According to OFR2, C$_8$H$_{14}$O$_6$Te$_2$ [No. 2] (remark: doubtful) has a directionally averaged hole effective mass (harmonic mean) of 3.300 m_0.

According to LDA+U, Ta$_4$GaIn$_3$O$_{16}$ [No. 5] (on the lattice of In3GaV4O16) has a directionally averaged hole effective mass (harmonic mean) of 2.173 m_0.

At the r2SCAN level, disodium disulfide [No. 64] (+0.75% shear strain between [100] and [010]) (remark: doubtful: it relaxed to a cell whose proportions differ from the given one's by over 8%) shows a directionally averaged hole effective mass (harmonic mean) of 1.762 m_0, an E(ε) − E(0) of 0.111 meV atom⁻¹ and a σ$_{shear}$ of 0.229 GPa.

According to PBEsol, lanthanum copper oxyselenide [No. 129] has a directionally averaged hole effective mass (harmonic mean) of 0.536 m_0. Experimentally, LaCuOSe (P4/nmm) has a hole mass of 1.6 m_e (1.7e+21 carriers per cm³, 298 K, Mg-doped, degenerate p-type, epitaxial film, free-carrier absorption).

At the GLLB-SC level, C$_{10}$H$_6$Tl$_2$F$_4$N$_4$ [No. 12] (at 1 GPa) (remark: doubtful) shows a directionally averaged hole effective mass (harmonic mean) of 2.715 m_0.

At the HSE06 level, scheelite-type yttrium vanadate (-3% uniaxial strain along [001]) (remark: doubtful) shows a directionally averaged hole effective mass (harmonic mean) of 2.342 m_0.

At the r2SCAN+D3(BJ) level, Si$_3$CSe$_8$ [No. 5] shows a directionally averaged hole effective mass (harmonic mean) of 1.047 m_0.

At the TASK level, CsSbTe$_2$ [No. 160] (remark: doubtful) shows a directionally averaged hole effective mass (harmonic mean) of 1.490 m_0.

According to r2SCAN+D3(BJ), tetragonal bismuthyl bromide (-4.5% biaxial strain in the (001) plane) has a directionally averaged hole effective mass (harmonic mean) of 1.109 m_0, a median photon energy hν for optical transitions of 6.228 eV, an E(ε) − E(0) of 44.22 meV atom⁻¹ and a ⟨σ$_∥$⟩ (tension positive) of -7.692 GPa.

According to HLE17, BaCaSbH [P63mc] (remark: doubtful) has a directionally averaged hole effective mass (harmonic mean) of 1.581 m_0.

According to vdW-DF2, Al$_2$Ba$_2$O$_5$ [No. 123] (at 20 GPa) has a directionally averaged hole effective mass (harmonic mean) of 1.066 m_0.

According to r2SCAN, AlGa$_4$In$_3$As$_8$ [No. 6] has a directionally averaged hole effective mass (harmonic mean) of 0.094 m_0 and a median photon energy hν for optical transitions of 3.994 eV.